wurtzite BeTe(11-20) surface in P6_3mc, t_film = 12.0 Å
functional: HSE06
VBM depth below vacuum: 5.8 eV

ordered CdI1.5Cl0.5 in R-3m, ultrathin sheet, 1 layer thick
functional: HSE06@PBE
VBM depth below vacuum: 6.9 eV